[r²SCAN+rVV10//rev-vdW-DF2] reaction CH2CO* + O* → CHCO* + OH* on the Pt(111) surface (remark: not checked against measurements): reaction energy relative to isolated adsorbed species, without coadsorbate interactions = -0.03 eV
[RPBE//rev-vdW-DF2] CH2C(CH2)NH* → CH2C(CH2)N* + H* on the Al-terminated θ-CuAl2(001) surface (remark: not checked against measurements; the surface itself rearranges): reaction energy relative to isolated adsorbed species, without coadsorbate interactions = 0.03 eV
[rev-vdW-DF2] SiCl3N(C(CH3)(NCH(CH3)2))(CH(CH3)2)* decomposition to SiCl3* and iPr-amd* on NiSi(111) with Ni/Si termination, iPr-amd: N,N'-diisopropylacetamidinate (remark: not checked against measurements; a lower, chelated state may have been missed): reaction energy relative to isolated adsorbed species, without coadsorbate interactions = -1.64 eV
[rev-vdW-DF2] O-transfer step from adsorbed RuOF3 to the Ru(0001) surface, RuOF3* → RuF3* + O* (remark: this method puts whole depositions too far uphill): reaction energy relative to isolated adsorbed species, without coadsorbate interactions = -0.85 eV
[optB88-vdW//rev-vdW-DF2] loss of one H atom from adsorbed CH3CH(CH3)CH3 to the Al/Ni-terminated NiAl(110) surface, leaving CH3CH(CH2)CH3* and H* (remark: not checked against measurements): reaction energy relative to isolated adsorbed species, without coadsorbate interactions = 0.82 eV
[HSE06-D3(BJ)//r²SCAN+rVV10] Si(111) covered by 1 ML H (one per top Si atom), etch step (*Si)GeHCl2 → *SiCl + GeHCl(g) (GeHCl leaving), 1.15 nm^2 surface supercell (remark: not checked against measurements): ΔE_r for forming the adsorbed products, before they desorb = 0.91 eV
[ωB97M-V//r²SCAN+rVV10] methyl-terminated amorphous SiO2 with residual OH (2.8 Si-CH3 and 1.4 OH per nm²), a model of SiOCH, reaction O-H* + HfCp2Me2 → O-Hf(C5H5)2Me* + CH4 (HfCp2Me2 = bis(cyclopentadienyl)dimethylhafnium), simulation cell cross-section 1.45 nm² (remark: not checked against measurements; one patch of a glass that a learned potential made; the slab may have a lower form): reaction energy from the separated reactants to the adsorbed products = -2.84 eV, overall energy change of reaction from isolated reactants to isolated products = -2.66 eV, byproduct desorption energy, E_des = 0.18 eV
[r²SCAN+rVV10] amorphous SiOCN with 11% H (modelled as Si40O40N18C10H14), reaction Si-C + H2 → Si-H + H-C of one molecule with one Si-C bond, at one 1.98 Å bond picked for a low product, with the attacked Si bonded to 3 O and 1 C, and the leaving C to 2 H and 2 Si at angles of 101°, 102° and 140° to the bond (remark: this method missed its lab check on reaction energies; the glass is a bond-switching model): product-state energy with the free molecule plus empty glass as the zero of energy (negative = more stable) = -2.11 eV
[optB88-vdW//rev-vdW-DF2] the reaction CH2N* → CH2* + N* on Si-terminated C49-TiSi2(021) (axes a < c < b) (remark: not checked against measurements): reaction energy relative to isolated adsorbed species, without coadsorbate interactions = -0.64 eV
[rev-vdW-DF2] the reaction MoHF4* + H* → MoF4* + H2* on Mo(110) (remark: this method puts whole depositions too far uphill): reaction energy relative to isolated adsorbed species, without coadsorbate interactions = 0.46 eV
[optB88-vdW//rev-vdW-DF2] Al(CH3CH(CH2)CH3)3F* → Al(CH3CH(CH2)CH3)2F* + CH3CH(CH2)CH3* on the Al/Rh-terminated RhAl(110) surface (remark: this method puts whole depositions too far uphill): reaction energy relative to isolated adsorbed species, without coadsorbate interactions = -0.55 eV
[optB88-vdW//r²SCAN+rVV10] amorphous HfO2 with 6.7 OH per nm², reaction O-H* + HfCp2Cl2 → O-Hf(C5H5)2Cl* + HCl (HfCp2Cl2 = dichlorobis(cyclopentadienyl)hafnium), 1.19 nm² cell (remark: not checked against measurements; one patch of a glass that a learned potential made): reaction energy from the separated reactants to the adsorbed products = -0.91 eV, overall energy change of reaction from isolated reactants to isolated products = -0.38 eV, byproduct desorption energy, E_des = 0.53 eV